DFT results

At the PBEsol level, an antimony-on-silicon substitution in β-Si3N4 (1 in 12) (remark: doubtful) shows a total spin moment ms of the cell of 0.332 μ_B and a maximum site-projected spin moment of 0.069 μ_B. At the HSE06 level, a neutral Sb vacancy (site 3 of 3) in BiSb3SeTe5 (space group Cm) (30-atom cell) (remark: doubtful) shows a total spin moment ms of the cell of 0.493 μ_B and a maximum site-projected spin moment of 0.050 μ_B. At the PBE level, Nb substituting for Ti in cubic SrTiO3 (space group Pm-3m) (1 in 8) (remark: doubtful) shows a total spin moment ms of the cell of 0.001 μ_B and a maximum site-projected spin moment of 0.000 μ_B. At the revPBE level, a calcium-on-cesium substitution in CsCdF3 (space group R-3m) (under +3% of biaxial strain in the (111) plane (on the ordered crystal's own axes), 1 in 8) (remark: doubtful) shows a total spin moment ms of the cell of 0.000 μ_B and a maximum site-projected spin moment of 0.000 μ_B. According to PBE, a silicon-on-aluminum substitution in AlTaO4 (space group Cmmm) (1 in 4) has a total spin moment ms of the cell of 1 μ_B and a maximum site-projected spin moment of 0.469 μ_B. At the PBE level, a neutral Hf vacancy (site 1 of 2) in Hf3ZrO8 (space group Pmm2) (24-atom cell) shows a total spin moment ms of the cell of 3.999 μ_B and a maximum site-projected spin moment of 0.595 μ_B. According to PBE, a neutral nitrogen-site vacancy (site 4 of 6) in GaAlN2 (space group Cm) (24-atom cell) (remark: doubtful) has a total spin moment ms of the cell of 0.190 μ_B and a maximum site-projected spin moment of 0.062 μ_B. According to mBJ, a nitrogen-on-oxygen substitution in ScGaO3 (space group R3c) (16.7% N) has a total spin moment ms of the cell of 1 μ_B and a maximum site-projected spin moment of 0.592 μ_B.